ZrMo2/silicon (110) interface by r2SCAN with HSE06 band edges (remark: this method failed its lab check) -> electron barrier 0.33 eV, hole barrier 0.79 eV
Y4C5 (010) [Pbam] on a mercuric iodide (001) [P4_2/nmc] substrate by r2SCAN+rVV10 with HSE06 band edges (remark: this method failed a lab check: a barrier's change between two metals on one substrate) -> electron barrier -0.01 eV, hole barrier 1.78 eV
gallium nitride–a-Al0.7Mg0.3O0.98N0.25 interface by r2SCAN with hybrid band edges (remark: a learned potential made the glass; this method failed a lab check: barrier for electrons) -> electron barrier 1.615 eV
tantalum disilicide/silicon (110) interface, with segregated Te by r2SCAN with HSE06 band edges (remark: this method failed its lab check) -> electron barrier 0.23 eV, hole barrier 0.89 eV
amorphous Hf1O1.71N0.19 on monolayer WSe2 by r2SCAN with hybrid band edges (remark: a learned potential made the glass; this method failed its lab check) -> electron barrier 1.568 eV, hole barrier 1.964 eV
Zr5Ge3/SiGe (110) interface by r2SCAN with HSE06 band edges -> electron barrier 0.38 eV, hole barrier 0.65 eV
VNi2Ga on α-Ga2O3(0001) by r2SCAN with HSE06 band edges (remark: this method failed its lab check) -> electron barrier 0.84 eV, hole barrier 3.79 eV
dihafnium silicide (101) [I4/mcm] on a zinc diphosphide (001) [P4_32_12] substrate by r2SCAN+rVV10 with HSE06 band edges (remark: this method failed a lab check: a barrier's change between two metals on one substrate) -> electron barrier 1.05 eV, hole barrier 1.08 eV
lead/aluminum nitride (10-10) interface by r2SCAN with HSE06 band edges (remark: this method failed its lab check) -> electron barrier 2.53 eV, hole barrier 3.08 eV
Fm-3m Pt(100) on Fd-3m Co3O4(100) by r2SCAN+rVV10 with HSE06 band edges (remark: this method failed a lab check: a barrier's change between two metals on one substrate) -> electron barrier 1.47 eV, hole barrier 1.74 eV
tin/zinc telluride (001) interface by r2SCAN with HSE06 band edges (remark: this method failed a lab check: a barrier's change between two contacts on one III–V crystal; this method failed a lab check: a barrier's change between two nitrides or other such compounds on Si or Ge) -> electron barrier 1.18 eV, hole barrier 0.78 eV
gallium nitride–a-Sm0.9Al0.1O1.5 interface by r2SCAN with hybrid band edges (remark: a learned potential made the glass; this method failed a lab check: barrier for electrons; 4f levels left out) -> electron barrier 1.343 eV